DFT results

Task: estimate the r2SCAN meta-GGA result for an N vacancy with added O near the interface of Si3N4 on the polar faces of Al0.25Ga0.75N (1.4 Å into the amorphous Si3N4 from interface 2, the N face, (000-1), of Al0.25Ga0.75N against Si3N4) (remark: one site in one model; a metastable level in HSE06; the same calculation in HSE06 missed its lab check).
Answer: (0/-1) charge transition level above the VBM of Al0.25Ga0.75N 1.94 eV